DFT results

cadmium(II) bromide [R-3m] was studied in r2SCAN+rVV10, where its energy cost of exfoliation per unit area (ΔE_exf) equals 12.4 meV/Å², its layer exfoliation energy (ΔE_exf) equals 57 meV per atom, its IE (monolayer) equals 7.59 eV, its monolayer electron affinity equals 3.61 eV and its monolayer thickness between outermost atomic centers equals 3.14 Å.
Within r2SCAN with HSE06 band edges, a S atom occupying a F lattice site (S_F) in cesium hexafluorohafnate [P-3m1] (remark: further charges may be stable) is found to have a ZPL (h⁺ capture at q = -1) of 5.33 eV, a reorganization energy for hole capture by the q = -1 defect of 1.20 eV, an average phonon energy for hole capture in charge state -1 of 39 meV, a lower bound on the Huang–Rhys factor S for hole capture in charge state -1 of 30.5, a classical nonradiative hole-trapping barrier (defect charge -1 before capture) of 3.56 eV and an emission peak energy for radiative hole capture in charge state -1 of 4.13 eV.
A Sb atom occupying a Sn lattice site (Sb_Sn) in SnGeS3 [P2_1/c] (in the growth limit that most favours this defect) was studied in r2SCAN+rVV10 with HSE06 band edges (remark: further charges may be stable), where its defect formation energy at mid-gap equals 0.53 eV.
A (100)-oriented surface of Cs3BiO3 [P2_13] (outermost layer Cs2O, subsurface O) was studied in r2SCAN+rVV10, where its specific surface energy equals 0.40 J/m^2.
Within r2SCAN+rVV10, KLa2Cl7 [Cmmm] is found to have a shortest La–Cl bond length of 2.78 Å and a shortest K–Cl bond length of 3.72 Å.
A Te-on-Se antisite (Te_Se) in Ag2Al2Te3Se [C2] (in the growth limit that most favours this defect) was studied in r2SCAN+rVV10 with HSE06 band edges, where its charge-state 0 formation energy (EF at the VB maximum) equals -0.05 eV.
A random solid solution of CaSn0.625Zr0.375O3 [Pnma] was studied in DFT (r2SCAN), where its mean atomic volume equals 12.6 Å3/atom.
A (001)-oriented surface of MnNbVSe4 [Cm] (outermost layer Se, subsurface MnSe and, on the other side, outermost layer V, subsurface Se) was studied in DFT (r2SCAN), where its average surface formation energy equals 0.91 J/m^2 and its half the trace of the mean surface stress tensor (tensile positive) equals 0.9 N/m.